First-principles data

Within r2SCAN ΔSCF on r2SCAN+rVV10 geometries, a surface Ge atom (bonded to 3 Ge, and to Ta of the adsorbate; 0.4 Å below the adsorbate-free surface's top heavy atom) beside intact adsorbed TaCl5 on bare Ge(100), with buckled dimers (p(2×2)) (coverage 0.78 per nm²) (remark: its lab check passed, but had no case like this; a 3p hole stands in for the 3d one) is found to have a Ge 3d5/2 BE (vs. E<sub>vac</sub> of the adsorbate-free surface, one-point calibration to experiment) of 33.53 eV, a XPS chemical shift of Ge 3d5/2 from the substrate component of -0.27 eV, an initial-state contribution to the Ge 3d5/2 core-level shift relative to the substrate peak of -0.30 eV and a Ge 3d5/2 final-state shift vs. the substrate line of 0.03 eV.
Within PBEsol ΔSCF on r2SCAN+rVV10 geometries, a surface Ge atom (bonded to 3 Si, and to In of the adsorbate; 0.3 Å below the adsorbate-free surface's top heavy atom) beside reacted InMe3 (split into CH3In (on Ge and Si), CH3 (on Ge) and CH3 (on Si)) on Si<sub>0.5</sub>Ge<sub>0.5</sub>(100)-p(2×2) (clean, asymmetric-dimer model) (at a coverage of 0.82/nm²) (remark: its lab check passed, but had no case like this; one random arrangement of the alloy; a 3p hole stands in for the 3d one; other products may be lower) is found to have a Ge 3d5/2 BE (vs. E<sub>vac</sub> of the adsorbate-free surface, one-point calibration to experiment) of 33.67 eV and a XPS chemical shift of Ge 3d5/2 from the substrate component of -0.25 eV.